Simulation summary

Within r²SCAN+rVV10, the band of the symmetric Si-Cl stretch of Cl bonded to Si (mixed with the skeletal bend at Si bonded to C, two Cl and O; one mode per cell) at the reacting site after the step O-H* + Si(nPr)Cl3 → O-Si(nPr)Cl2* + HCl on α-cristobalite SiO2(101) with 4.9 single silanols per nm² (1.6 nm² cell) (remark: the product may have lower forms) is found to have a mean internuclear distance r of the bonds taking part in the stretch of 2.050 Å, a Cartesian spring constant between the bonded atoms along the internuclear axis of 14.0 eV/Å² and a relative contribution of the named vibration to the band of 53 %.